DFT results

alpha-Mg2P2O7 in P21/c, (010) surface, ending in Mg over Mg and 2 O, from the bulk band edges
functional: DFT (r2SCAN)
electron affinity χ: 0.57 eV

orthorhombic barium metaniobate in C222<sub>1</sub>, (110) facet, terminated by NbO<sub>2</sub> over BaNbO<sub>3</sub>, from the bulk band edges
functional: DFT (r2SCAN)
electron affinity χ: 4.71 eV

Bi1 Gd1 O3 in Cm, (010) facet, terminated by Gd over 2 O, from the bulk band edges
functional: hybrid DFT (HSE06)
electron affinity χ: 0.74 eV

Cd1 Te3 Zn2 in Cc, (010) facet, terminated by CdZnTe over Te, from the bulk band edges
functional: r2SCAN+rVV10
electron affinity χ: 3.85 eV

calcium tetraborate in Pmn2<sub>1</sub>, (100) facet, terminated by B over 2 O, from the bulk band edges
functional: DFT (r2SCAN)
electron affinity χ: 1.09 eV

calcium tungstate in P2/c, (001) facet, terminated by O over O, from the bulk band edges
functional: DFT (r2SCAN)
electron affinity χ: 3.88 eV

Ca1 In2 O6 Sn1 in R3, (11-20) facet, terminated by O over O and O, from the bulk band edges
functional: DFT (r2SCAN)
electron affinity χ: 4.95 eV

Ga1 O6 Sr2 W1 in P2<sub>1</sub>/c, (100) facet, terminated by half a plane of Ga over O, from the bulk band edges
functional: hybrid DFT (HSE06)
electron affinity χ: 2.28 eV

Sn<sub>2</sub>H<sub>3</sub>CPO<sub>3</sub>Cl<sub>2</sub> in P-1, (01-1) facet, terminated by SnH over Cl, from the bulk band edges
functional: hybrid DFT (HSE06)
electron affinity χ: 2.05 eV

As4 Cd2 Ge1 in Pnma, (001) facet, terminated by 2 As over 2 Cd, from the bulk band edges
functional: hybrid DFT (HSE06)
electron affinity χ: 4.12 eV

Se4 Te1 Zn5 in I-4m2, (100) facet, terminated by Se4 Te1 Zn5 over Se4 Te1 Zn5, from the bulk band edges
functional: DFT (r2SCAN)
electron affinity χ: 4.01 eV

Ba3 O7 Sn2 in Cmmm, (010) facet, terminated by O over Ba, from the bulk band edges
functional: r2SCAN+rVV10
electron affinity χ: 1.23 eV